With rev-vdW-DF2, we obtain for F adatom on Si-terminated NbSi₂(101̄2) at an F precoverage of 16.3 nm⁻² (1.53 nm² cell) (remark: the surface itself rearranges; the layer rearranges into a higher form than its reference, and a lower one may exist; the layer has a lower arrangement that the search missed; may include a further rebuilding of the surface) a shortest bond from adsorbate F to surface Si of 1.59 Å.
Calculations on gaseous SbOCl (name: chlorooxoantimony) with G0W0@ωB97X-D3(BJ)//ωB97X-D3(BJ) (remark: not checked against measurements) yield a binding energy of occupied level 8 (counted from the highest, with levels of like energy grouped) of 25.1 eV and a binding energy of occupied level 9 (counted from the highest, with levels of like energy grouped) of 28.2 eV.
Calculations on cleavage fracture along a (100) sheet of H_i defects in molybdenum (Mo) (Im3̄m, No. 229) (2.52 H per nm² or 1 per 4 primitive cells of the plane, neutral cell, cut between atomic planes 1.58 Å apart) with RPBE on rescaled r2SCAN geometries (remark: not checked against measurements; may be of another magnetic state) yield a relaxed work of separation (both faces together) of 5.42 J/m².
Calculations on a substitutional S impurity at the C site next to a substitutional P impurity at the Si site in 4H-silicon carbide (4H polytype, charge +1, Cs symmetry, local vibrational mode: the 2nd highest of 3, mostly of atoms other than the defect's P, in a phonon gap) with PBEsol at r2SCAN's lattice (remark: its lab check passed, but had no case like this) yield a harmonic wavenumber of 677 cm-1.
Calculations on the reaction Ru(chd)(CO)3* → Ru(cyclo[CH2CHCHCHCHCH])(CO)3* + H* on Al-terminated RuAl(100) precovered with 1.9 CH3CH(CH2)CH3 per nm² (1.61 nm² cell, chd: 1,3-cyclohexadiene) with RPBE//rev-vdW-DF2 (remark: any barrier to entering the layer is left out) yield an energy of the transition state relative to the gas-phase reactant of 1.80 eV.
With PBEsol on HSE06 geometries, we obtain for S on a lattice site next to Ge on a lattice site in silicon-I (charge +1, spin 1/2, about C3v symmetry, nucleus: S with 3 Si at 2.34 Å, part of the defect, 2.87 Å from the atom with the most spin) a quadrupole coupling eQVzz/h of ³³S of 13.1 MHz and a net spin on the atom (in its Voronoi cell) of 0.050 electrons.
With PBEsol ΔSCF on r2SCAN geometries, we obtain for a substitutional Zr impurity at the In site next to a substitutional Mg impurity at the In site in bixbyite indium oxide (Ia3̄, No. 206) (charge 0, on the In site with 6 O at 2.18 Å and the In site with 6 O at 2.13 to 2.23 Å, atom: O with 2 In at 2.13 to 2.20 Å, 1 Zr at 2.14 Å and 1 Mg at 2.20 Å, 2.1 Å from the defect) (remark: such values missed their lab check) a core-level O 1s binding-energy shift (relative to the perfect crystal) of -0.11 eV.
Calculations on the reactant complex of the gas-phase abstraction Ru(dmbd)(CO)3 + Br → Ru(CH3C(CH2)C(CH2)CH2)(CO)3 + HBr (doublet; dmbd: 2,3-dimethylbutadiene) with ωB97X-D3(BJ) yield a C-H distance (bond that the reaction breaks) of 1.10 Å, a C-H Mayer bond order (bond that the reaction breaks) of 0.94, a Br-H distance (bond that the reaction forms) of 2.70 Å and a Br-H Mayer bond order (bond that the reaction forms) of 0.02.
With r2SCAN+rVV10//rev-vdW-DF2, we obtain for the reaction cyclo[CH(Si)CHCHCHCH]* → (Cp)* + Si* on Co/Si-terminated CoSi2(110) (remark: not checked against measurements) a reaction energy (each species adsorbed separately) of -0.11 eV.
With HSE06 on r2SCAN geometries, we obtain for an O atom (bonded to 4 Zn; 3.11 Å from the defect) at interstitial H (charge +1; as a hydroxyl; nearest metals Zn at 2.2 Å, Zn at 2.5 Å, In at 2.7 Å, In at 2.8 Å and Zn at 2.8 Å) in amorphous In-Zn oxide (In:Zn = 1:3) (remark: such values missed their lab check; a learned potential made the glass) a quadrupole coupling C_Q of ¹⁷O of 2.08 MHz.
With transition-state theory on rev-vdW-DF2//r2SCAN+rVV10, we obtain for the reaction Zn(C2H5)2(g) → ZnC2H5* + C2H5* (dissociative adsorption; ZnC2H5 goes to the Sb atom and C2H5 to the In atom) at two bonded surface atoms (bare In and bare Sb) on clean InSb(110) surface (1.80 nm² cell) (remark: r2SCAN+rVV10 missed its lab check on barriers) a log10 of the rate constant of crossing the barrier in s⁻¹ (from the adsorbed state, 300 °C) of 7.5, a log10 of the rate constant of crossing the barrier in s⁻¹ (from the adsorbed state, 400 °C) of 8.2 and a log10 of the rate constant of crossing the barrier in s⁻¹ (from the adsorbed state, 500 °C) of 8.7.
With ωB97M-V/SMD//B3LYP-D4, we obtain for the second transition state in the aqueous cleavage of the Si-N bond of SiCl(OH)2-NHSiH3 (a cluster model of nitride with leftover Cl) by HF2⁻ with NH4⁺ (3 further explicit waters, etchant at 1 mol/L, its parts already together, associative path; at this point: 2 H transfers) a Si-N Wiberg bond order (bond to the leaving group) of 0.62, an intrinsic atomic orbital charge on the central Si of 1.78 e and an intrinsic atomic orbital charge on the leaving N of -1.07 e.
Calculations on the etch step *AsH2 + *AsH → *As + AsH3(g) (AsH3 forming from AsH2 and a neighbouring AsH; once the site has reacted with 3 HBr) on clean In₀.₅Ga₀.₅As(110) surface (1.46 nm² cell) with r2SCAN+rVV10 (remark: the alloy is an ordered stand-in; the initial surface may have a lower form) yield a zero-point correction to the activation barrier of -0.12 eV.
Calculations on the NH₂/α-Al₂O₃(11̄02) adsorption system, bare surface (coverage 0.82 per nm², intact) with r2SCAN+rVV10 yield a net Bader charge on the adsorbate of -0.07 e, a vacuum level shift on adsorption of -0.58 eV and a magnitude of the adsorbate's Hirshfeld spin moment of 0.87 μB.
Calculations on the transition state of the gas-phase abstraction Rh(Me-amd)(CO)2 + NH2 → Rh(CH3NC(CH3)NCH2)(CO)2 + NH3 (doublet path; Me-amd: N,N'-dimethylacetamidinate) with ωB97X-D3(BJ) yield a magnitude of the imaginary frequency of 482 cm-1, a Rh-N distance (additional bond between the two reactants) of 2.04 Å, a Rh-N Mayer bond order (additional bond between the two reactants) of 0.62, a total Hirshfeld charge on the first reactant's atoms of 0.16 e and a net spin population on the first reactant's atoms of 0.88.
With r2SCAN with HSE06 band edges + a polaron self-interaction correction, we obtain for Be on Mg's site in rutile MgF2 (P42/mnm) (remark: the host's gap may be too narrow) a transition level above valence band (+1/0) of 2.12 eV and a transition level below conduction band (+1/0) of 7.34 eV.
With r2SCAN meta-GGA, we obtain for a threefold-coordinated Ge atom with one dangling bond and three Ge neighbours, near the interface between GeO₂ and Ge(001) (1.5 Å into the Ge from interface 2, total charge 0, reaction: Ge• + NH3 → Ge-NH2 + H) (remark: one path at one site in one model; the bonds that change differ from those named; the released atom ends up bonded, not free; not checked against measurements) an energy of the initial state relative to the neutral dangling bond alone and NH3 in the gas of -0.11 eV and an energy of the transition state relative to the neutral dangling bond alone and NH3 in the gas of 1.23 eV.
With r2SCAN on r2SCAN+rVV10 geometries, we obtain for the reaction Hf-O + H2 → Hf-H + H-O of one molecule with one Hf-O bond in amorphous La2Hf2O7 (at one 2.15 Å bond picked for a low transition state and for a low product, with the attacked Hf bonded to 6 O, and the leaving O to 2 Hf and 2 La at angles of 90°, 123° and 126° to the bond) (remark: the same calculation in r2SCAN+rVV10 missed its lab check on reaction energies; a learned potential made the glass; other bonds change too; the search is unsure in glasses with a metal; the energy may include a settling of the glass) a reaction energy (from the free gas and the empty glass, negative if favourable) of 0.12 eV.
Calculations on an O vacancy with added 2 H near the interface of SiO2 on the polar faces of 4H-SiC (0.7 Å into the amorphous SiO2 from interface 2, the C face, (000-1), of 4H-SiC against SiO2) with HSE06 hybrid DFT (remark: one site in one model; the passivant doesn't stay bonded at the defect; its depth differs with its charge; this method missed its lab check) yield an isotropic Si-29 hyperfine coupling of the atom with the most spin (charge state +1) of -1175.9 MHz.
With r2SCAN-D4//ωB97X-D3(BJ), we obtain for the gas-phase protolysis Al(CH3CH(CH3)O)(CH3)2 + CH3OH → Al(CH3O)(CH3)2 + CH3CH(CH3)OH a reaction enthalpy at 298 K of 0.7 kJ/mol.
With HSE06 at r2SCAN's lattice, we obtain for a substitutional Si impurity at the Al site next to a substitutional Hf impurity at the Al site in wurtzite aluminum nitride (P6₃mc, No. 186) (charge 0, C1 symmetry, local vibrational mode: the only one, mostly of atoms other than the defect's Si, in a phonon gap) (remark: its lab check passed, but had no case like this) a harmonic wavenumber of 599 cm-1.
With r2SCAN-D4//ωB97X-D3(BJ), we obtain for the post-reactive complex for InCl₃ + GeH₄ → InHCl₂ + GeH₃Cl (ligand exchange, gas phase) (singlet) (remark: not checked against measurements) an enthalpy at 298 K relative to the separated reactants of -23.0 kJ/mol.
Calculations on vacancy-mediated Zn diffusion in vanadium aluminum carbide (V₂AlC) (P6₃/mmc, No. 194) (on Al's site, paired with a vacancy of Al) with RPBE on r2SCAN geometries (remark: the same calculation in r2SCAN missed its lab check) yield an activation energy of diffusion at a fixed vacancy concentration of 0.77 eV.
Calculations on an O atom (bonded to 1 In and 2 Ga; to 1 In, 2 Ga and 1 Zn without the defect; 2.12 Å from the defect) at an O vacancy holding one H (charge +1; as H on metal; the missing O was bonded to 1 In and 2 Ga; nearest metals Ga at 1.8 Å, Ga at 2.2 Å, In at 3.3 Å, In at 3.4 Å and Ga at 3.5 Å) in amorphous 1:2:1 indium-gallium-zinc oxide with r2SCAN meta-GGA (remark: such values missed their lab check; a learned potential made the glass) yield a quadrupole coupling C_Q of ¹⁷O of -3.96 MHz and a field-gradient asymmetry η of 0.73.